DFT results

With PBEsol, we obtain for InGaAlBAs4 [I-4, no. 82] (remark: without LO-TO splitting) a highest-frequency Γ mode without LO–TO splitting of 556 cm^-1.
Calculations on Mn5Fe [P-62m] (+1.12% shear strain between [11-20] and [1-100]) with PET-OMat-S (machine-learned potential) yield a strain energy Es of 0.458 meV/atom and a τ_shear of 1.180 GPa.
Calculations on PbMgSSe [C2/m, no. 12] with r²SCAN yield a formation enthalpy of -1.1 eV/atom.
Calculations on YAl2S3 [P-3m1] with PBEsol yield a DOS within ~0.2 eV of EF of 0.364 states/eV per atom, an arithmetic mean of the Voigt and Reuss shear moduli of 58.08 GPa, a Hill-averaged Young's modulus of 141.4 GPa, a c11 of 154.1 GPa, a c12 of 34.77 GPa and a c13 of 56.94 GPa.
With PBEsol, we obtain for ScPdGaAl4 [P4/mmm, no. 123] a c33 of 191.2 GPa, a c44 of 55.05 GPa, a VRH Poisson's ratio of 0.255, a polycrystalline P-wave velocity of 6.218 km s⁻¹, an isotropic aggregate VS of 3.566 km s⁻¹ and a Debye temperature ΘD from the average sound velocity of 460.0 K.
With HSE06, we obtain for CaNiC2 [Amm2, no. 38] (remark: doubtful) a theoretical minimum direct energy gap of 0.979 eV.
Calculations on AlGaP2Te6Se2 [P1] with LDA yield an orientationally averaged effective hole mass (harmonic average) of 0.617 m_0.
Calculations on tiemannite (mercury selenide) (+2% (110) biaxial strain) with HSE06 yield a direction-averaged in-plane stress σip (positive for tension) of 1.563 GPa.